{"compound": "AlO3SSb", "space_group": "P-1, #2", "method": "r2SCAN+rVV10", "energy of formation [eV per atom]": -2.0}
{"compound": "As4Ca4Hf", "space_group": "P21/c, #14", "method": "r2SCAN", "density [g/cm³]": 4.42, "energy above competing phases [meV/atom]": 63, "cohesive energy [eV/atom]": 4.21}
{"compound": "Cs2I4Sn", "space_group": "Cmce, #64", "method": "DD-RSH-CAM with spin-orbit coupling", "calculated band gap [eV]": 1.6}
{"compound": "CoLi2Sn5", "space_group": "I212121, #24", "method": "r2SCAN", "energy of formation [eV per atom]": 0.0}
{"compound": "BiOY", "space_group": "P4/mmm, #123", "system": "no spin", "method": "r2SCAN+rVV10", "energy of formation [eV per atom]": -2.4}
{"compound": "AgCa2Ni", "space_group": "Imma, #74", "method": "r2SCAN", "net moment [μB per atom]": 0.0}
{"compound": "trirutile O6Ta2V", "system": "double counting: following, bands: pbesol, kelvin: 600", "method": "PBEsol+DMFT at 600 K", "magnetic ions' share of the states at the poorer edge of the gap by DMFT, taken as 0 if there is no gap or a wide band sets it [%]": 9}
{"compound": "Co3MoNi3", "space_group": "P63/mmc, #194", "method": "r2SCAN", "calculated band gap [eV]": 0.0}
{"compound": "Ni5O19Sr10", "space_group": "Immm, #71", "method": "r2SCAN+U", "energy of formation [eV per atom]": -2.2}
{"compound": "F24Fe4Ge3", "space_group": "R-3, #148", "method": "r2SCAN+U+rVV10", "calculated least direct gap [eV]": 3.55}
{"compound": "CoIr2Mn", "space_group": "P4/mmm, #123", "method": "r2SCAN", "density [g/cm³]": 15.72, "energy above competing phases [meV/atom]": 62, "cohesive energy [eV/atom]": 5.73, "states at Fermi level [per eV per atom]": 0.65}
{"compound": "CrGeY6", "space_group": "C2/m, #12", "method": "r2SCAN", "density [g/cm³]": 4.68, "energy above competing phases [meV/atom]": 73, "cohesive energy [eV/atom]": 4.25, "states at Fermi level [per eV per atom]": 0.81}
{"compound": "KNa2Sc2Se6Ti", "space_group": "P31m, #157", "method": "r2SCAN", "remark": "the magnetic order is undecided", "largest atomic moment [μB]": 0.86, "magnetisation [T]": 0.04, "lead of parallel spins over the best other order [meV per magnetic atom]": 0.0}
{"compound": "CoCu9O5", "space_group": "P2/c, #13", "method": "HSE06", "calculated band gap [eV]": 1.7}
{"compound": "CrMn2NiTiZr", "space_group": "Cm, #8", "method": "r2SCAN", "volume [Å³ per atom]": 15}
{"compound": "PbW3", "space_group": "P4/mmm, #123", "method": "r2SCAN", "density [g/cm³]": 16.06, "energy above competing phases [meV/atom]": 199, "cohesive energy [eV/atom]": 6.48, "states at Fermi level [per eV per atom]": 0.45}
{"compound": "Bi2PdSr", "space_group": "P4/nmm, #129", "method": "a learned potential, on a structure that the potential relaxed and DFT didn't", "volume by a learned potential, on a structure that it relaxed and DFT didn't [Å³ per atom]": 27.69, "formation energy by a learned potential, on a structure that it relaxed and DFT didn't [eV per atom]": -0.643, "energy above rivals by a learned potential, on a structure that it relaxed and DFT didn't [meV per atom]": 24}
{"compound": "Os2TaIn", "space_group": "Fm-3m", "method": "r2SCAN", "energy of formation [eV per atom]": -0.1}
{"compound": "CoHfO6Pd2", "space_group": "P-1, #2", "method": "r2SCAN+U", "volume [Å³ per atom]": 11}
{"compound": "InSb2Tb", "space_group": "P3m1, #156", "method": "r2SCAN+rVV10", "energy of formation [eV per atom]": -0.6}
{"compound": "HfLi2O6Te", "space_group": "Pnn2, #34", "method": "the RPA on the volume (on r2SCAN's orbitals)", "volume by the RPA [Å³ per atom]": 11.19}
{"compound": "As3AuSiSn2", "space_group": "P-1, #2", "method": "r2SCAN+rVV10", "net moment [μB per atom]": 0.0}
{"compound": "O2PtZn", "space_group": "Pm, #6", "method": "r2SCAN", "density [g/cm³]": 10.08, "energy above competing phases [meV/atom]": 88, "cohesive energy [eV/atom]": 4.20, "states at Fermi level [per eV per atom]": 0.07}
{"compound": "Mn5GaSe8", "space_group": "F-43m", "method": "r2SCAN", "net moment [μB per atom]": 0.9}